According to HSE06@PBE, Pb2BiTaO6 (No. 38) (+1% biaxial strain in the (001) plane) (remark: doubtful: the step to a band edge, which was taken from another method's bands, may not hold here) has a computed band gap of 2.4 eV.

At the PBE+D3(BJ) level, HfSSe (No. 156) (-2.4% biaxial strain in the (0001) plane) (remark: without LO-TO splitting) shows a top optical phonon of 320 cm⁻¹.

At the PET-OMAD-S (machine-learned potential) level, GaAl3Sb2As2 (R3m) shows an elastic constant C44 of 27.77 GPa, a Poisson's ratio (Hill average) of 0.268, a Vickers hardness (empirical estimate) of 4.597 GPa, a longitudinal speed of sound in a polycrystal of 4.698 km/s, a transverse speed of sound in a polycrystal of 2.644 km/s and an elastic Debye temperature of 295.9 K.

According to MACE-MPA-0 (machine-learned potential), PdNiSn8 (No. 21) has a volume of 24 Å³ per atom.

At the DFT (r2SCAN) level, Hf2ZrWSi4 (Pmmm) (at 12 GPa) shows a lattice constant a of 3.688 Å, a lattice constant b of 4.515 Å, a lattice constant c of 7.452 Å, a density of 9.960 g/cm³, a mean distance to the nearest neighbour of 2.612 Å and a mean distance from the W site to its 12 nearest neighbours of 2.808 Å.

According to DFT-PBE, Ga2PSb (No. 216) has a density of 4.793 g/cm³, a mean distance to the nearest neighbour of 2.482 Å and a lattice constant a of 11.74 Å.

According to PBE+D3(BJ), Sc4SeTe5 (No. 8) has a mean distance from the Sc site to its first shell of neighbours of 2.879 Å.

At the DFT (r2SCAN) level, GaB2N2P (No. 8) shows a computed band gap of 1.1 eV.